| Formula | Space group | Case | Functional | Remark | Result |
|---|---|---|---|---|---|
| monoclinic gallium niobium silicide (GaNbSi₂) | P2₁, No. 4 | - | MACE-MPA-0 (machine-learned potential) | - | formation enthalpy -0.2 eV atom⁻¹ |
| orthorhombic iron cobalt boride (FeCoB₂) | Pmn2₁, No. 31 | (100) surface plane, 9.0-Å-thick slab | DFT (PBEsol) | - | work function 5.1 eV |
| monoclinic ordered TiSi₀.₅Ge₀.₅ | C2/m, No. 12 | - | PW91 | doubtful: it includes the strain energy of another functional's geometry | formation enthalpy -0.5 eV atom⁻¹ |
| hexagonal ordered W₀.₅Mo₀.₅S₂ | P-6m2, No. 187 | neutral Moᵢ, biaxially strained by -3% in the (0001) plane, cell of 24 atoms | PBE+D3(BJ) | doubtful | total magnetization of the cell 0.426 μB; maximum site-projected spin moment 0.208 μB |